[rSCAN] HfMoSe3Te [P3m1] (remark: doubtful: it includes the strain energy of another functional's geometry): formation energy from the elements = -0.81 eV per atom
[GAM] rhombohedral As2Ga2In3Sb3 [R3m, rhombohedral]: frequency of the lowest Γ-point optical mode (negative values denote imaginary frequencies) = 30.24 1/cm
[DFT (r2SCAN)] chalcopyrite N2SiZn, +2.4% biaxial strain parallel to (001): strain perpendicular to the (001) plane = -2.719 %
[PET-OMAD-S (machine-learned potential)] PtIrSi [F-43m]: cell volume per atom = 14.7 Å3/atom
[HISS+SOC] TaRuIrRh [Pmmm], on the lattice of TaRuIrCo: calculated VBM–CBM gap = 0.00 eV
[DFT (PBEsol)] monoclinic Cd2PbRb2Te4 [C2/m, monoclinic], keeping the Rb2PbCd2Se4 lattice (remark: without LO-TO splitting): ω_max(Γ) = 178 1/cm
[PET-MAD-S 1.6 (machine-learned potential)] monoclinic As2Pd [C2/c, monoclinic]: G_H = 38.33 GPa, VRH-averaged elastic modulus E = 99.42 GPa, ν (Hill average) = 0.297, v_L (polycrystal) = 4.335 km/s, polycrystalline shear wave velocity = 2.330 km/s, elastic-constant Debye temperature T_D = 284.9 K
[PET-OMAD-S (machine-learned potential)] tetragonal BaGePRh2 [I4mm, tetragonal]: formation energy from the elements = -0.92 eV per atom
[PET-OMat-S (machine-learned potential)] AgAlSiSe4 [I-4]: formation energy from the elements = -0.54 eV per atom
[DFT (r2SCAN)] tetragonal GaHf3Zn2 [P4/mmm, tetragonal]: 300 K lattice-scattering resistivity in the basal plane = 25.80 micro-ohm cm, ρ_c (phonon-limited, 300 K) = 78.56 micro-ohm cm, e-ph coupling constant = 0.340, electronic mean free path at room temperature = 6.198 nm
[DFT (PBEsol)] orthorhombic Ca2HfIr4Zr3 [C222, orthorhombic]: incompressibility = 129 GPa
[HSEsol] tetragonal GaPPd5 [P4/mmm, tetragonal]: cell volume per atom = 14.3 Å3/atom